Simulation summary

[GGA-PBEsol] InNiCoHf(1 1 0) slab in F-43m, No. 216, 4.4 Å thick layer: work function φ = 4.02 eV
[HSE06] RuZn3 in I4/mmm, (100) surface, 9.3 Å film: work function φ = 4.35 eV
[GGA-PBEsol] HfGeSe in P4/nmm, (100) surface, 7.4 Å film: work function φ = 4.53 eV
[r²SCAN] Cd3Zr(1 1 1) slab in Pm-3m, No. 221, 15.0 Å thick layer: work function φ = 3.89 eV
[HSE06] MnCr5Ta6(0 0 1) slab in Immm, No. 71, 13.0 Å thick layer: work function φ = 4.86 eV
[TPSS] Nb2CSTe in P3m1, sheet, 1 layer (remark: doubtful): work function φ = 5.77 eV
[GGA-PBEsol] MoWNb(0 0 1) slab in C2/m, No. 12, 9.0 Å thick layer: work function φ = 3.30 eV
[HSE06] CrScO4(1 1 0) slab in I4_1/amd, No. 141, 7.2 Å thick layer (remark: doubtful: the run may have ended in a false, metastable or unconverged electronic or spin state): work function φ = 6.10 eV
[r²SCAN] GaZr2Y, (110) film, approximately 8 Å thick, indexed in the ordered unit cell, with Ta on the outermost Zr sites: work function φ = 3.42 eV
[LDA] TiCuGeSi in P4/nmm, (100) surface, 5.4 Å film: work function φ = 4.59 eV
[optB88-vdW] Nb3Au in P4/mmm, (110) surface, 11.9 Å film: work function φ = 4.15 eV
[optPBE-vdW] In3RhCa3Ge2, (10-10) film, ≈13-Å-thick layer, indices in the ordered crystal's lattice basis: work function φ = 3.39 eV
[HSE06] Rh2ScSi(1 0 0) slab in I4/mmm, No. 139, 4.1 Å thick layer: work function φ = 3.72 eV
[r²SCAN] Mn3Ga2Al in Cmmm, (100) surface, 7.6 Å film: work function φ = 4.49 eV
[TM] PtRuO4(0 1 0) slab in P2_1/c, No. 14, 4.5 Å thick layer: work function φ = 6.12 eV
[LDA] TaSn3S8 in C2/m, sheet, 1 layer: work function φ = 5.74 eV
[r2SCAN+SOC] Mo3TaTi2(11-20) slab in P3m1, No. 156, 6.8 Å thick layer: work function φ = 4.70 eV
[GGA-PBEsol] Hf2TiMoSi2 in P21/m, (100) surface, 13.8 Å film: work function φ = 3.24 eV
[rVV10] ScGeSe3 in Cmc2_1, No. 36, sheet, number of layers: 2 (remark: doubtful): work function φ = 5.70 eV
[r²SCAN] BiSc3Te2, (001) film, approximately 12 Å thick, indexed in the ordered unit cell, with Se on the outermost Te sites: work function φ = 2.94 eV
[r²SCAN] AgMgSr(1 0 0) slab in P4/nmm, No. 129, 4.5 Å thick layer (remark: doubtful): work function φ = 2.49 eV
[GGA-PBEsol] Y2MgCa(1 1 0) slab in P4/mmm, No. 123, 7.9 Å thick layer: work function φ = 3.09 eV
[GGA-PBEsol] tetragonal Fe2B in I4/mcm, (101) surface, 4.8 Å film: work function φ = 4.44 eV [experimental value: Fe2B (I4/mcm): work function 3.3 eV]
[HSE06] OsScGe(10-10) slab in P-62m, No. 189, 12.0 Å thick layer (remark: doubtful): work function φ = 4.20 eV
[r²SCAN] Co2LaSiP(1 0 0) slab in I4mm, No. 107, 5.9 Å thick layer: work function φ = 3.83 eV
[r²SCAN] CuAu5(0 1 0) slab in Amm2, No. 38, 4.3 Å thick layer: work function φ = 5.12 eV
[r2SCAN+D3(BJ)-ATM] Ca4Al2N in I41/amd, (110) surface, 5.1 Å film: work function φ = 2.44 eV
[r²SCAN] ZnAuCa4(1 1 0) slab in P4/mmm, No. 123, 10.3 Å thick layer: work function φ = 2.92 eV
[HSE06] Al3Ni2Pd(1 1 0) slab in P4/mmm, No. 123, 6.2 Å thick layer: work function φ = 4.81 eV
[r²SCAN] Ti2CoIn in C2/m, (100) surface, 6.2 Å film: work function φ = 3.13 eV
[HSE06] AlLa5Mg4(1 1 0) slab in P4/mmm, No. 123, 10.9 Å thick layer: work function φ = 3.09 eV
[MGGAC] NiAs-type AlP(10-10) slab in P6_3/mmc, No. 194, 15.5 Å thick layer: work function φ = 6.30 eV